Al4W2Ca (I4/mmm) was studied in r2SCAN meta-GGA, where its absorptive part ε_2 of the interband dielectric function averaged from 800 to 2500 nm equals 28.